Computed values

Formula, Space group, Case, Functional, Remark, Result
4H-silicon carbide, "P6₃mc, no. 186", "interstitial F next to vanadium substituting for Si, 4H polytype, charge -2, spin 1, on the hexagonal site of Si, about Cs symmetry, nucleus: V with 1 F at 1.92 Å and 4 C at 2.03 to 2.09 Å, part of the defect and with the most spin", HSE06 hybrid DFT, "transition-metal guests' couplings missed their lab check; the orbital term is left out, and may be large", principal ⁵¹V hyperfine coupling constant of smallest magnitude -59.8 MHz; middle ⁵¹V HFC tensor eigenvalue (sorted by absolute value) -82.0 MHz; principal ⁵¹V hyperfine coupling constant of largest magnitude -85.4 MHz; core-polarization contribution to the isotropic ⁵¹V hyperfine coupling constant -233 MHz
Si/Ti-terminated C54-TiSi₂(131) slab with O in a subsurface interstitial position, -, "axes a < b < c, the most weakly bound atom of an adsorbed layer of 5.4 O atoms/nm² (4 per cell), with the others left on the surface, most stable site 2.15 to 4.3 Å deep", RPBE on rescaled rev-vdW-DF2 geometries, the same calculation in rev-vdW-DF2 missed its lab check on pure metals, energy relative to adsorbed O 2.78 eV
amorphous InGaZnO_x (In/Ga/Zn molar ratio 1/4/1), -, "O atom (bonded to 3 Ga; 2.78 Å from the defect) at an O vacancy (charge 0; the missing O was bonded to 3 Ga; nearest metals Ga at 1.5 Å, Ga at 1.6 Å, Ga at 2.6 Å, Ga at 3.5 Å and Zn at 3.5 Å)", LAK on r2SCAN geometries, such values missed their lab check; a learned potential made the glass, ¹⁷O quadrupole coupling constant (C_Q) 5.65 MHz
gaseous furan, -, -, G0W0@ωB97X-D3(BJ)//ωB97X-D3(BJ), -, "ionisation energy of occupied level 1, counted from the highest, degenerate levels grouped 9.0 eV; ionisation energy of occupied level 2, counted from the highest, degenerate levels grouped 10.4 eV; ionisation energy of occupied level 3, counted from the highest, degenerate levels grouped 13.4 eV; ionisation energy of occupied level 4, counted from the highest, degenerate levels grouped 14.0 eV; ionisation energy of occupied level 5, counted from the highest, degenerate levels grouped 14.5 eV; ionisation energy of occupied level 6, counted from the highest, degenerate levels grouped 15.3 eV"
MgZn7Se8, F-43m, "interstitial F, an ordered alloy", r2SCAN meta-GGA, -, "shortest F–Mg bond length, q = +1 1.94 Å"
rutile (titania), -, "Ni_Ti, charge +1, spin 1/2, about C1 symmetry, nucleus: Ti with 6 O at 1.82 to 2.24 Å, 2.24 Å from the atom with the most spin", PBEsol on HSE06 geometries, hardly checked against measurements for such a metal; this charge is never the stable one; the ground state is unsure, A_iso(⁴⁷Ti) 1.21 MHz; ⁴⁷Ti anisotropic hyperfine coupling b (A∥ = a + 2b) -0.07 MHz
reactant complex of the gas-phase protolysis MoO₂Br₂ + CH₃C(O)OH → MoO₂(CH₃C(O)O)Br + HBr, -, singlet state, ωB97M-V//ωB97X-D3(BJ), not checked against measurements, enthalpy relative to the separated reactants at 298 K -42.5 kJ mol⁻¹
monolayer SnSe2 on a polar monolayer of CuBiP2Se6, -, "√3×√3 on 1×1 cells, rotated by 30°, the polar layer strained to fit, the polar layer's dipole towards SnSe2, which lies on its side with the Cu", HSE06 on r2SCAN+rVV10 geometries, not checked against measurements, "valence band maximum relative to the vacuum above (at 0.50 of the way from Γ to M in the supercell's folded zone) -6.151 eV; VBM weight on layer 1 from the bottom 96 %; VBM weight on layer 2 from the bottom 4 %; conduction band edge at M in the supercell's folded zone, relative to the vacuum above -5.044 eV; fraction of the CBM state localized on layer 1 from the bottom 4 %; fraction of the CBM state localized on layer 2 from the bottom 96 %"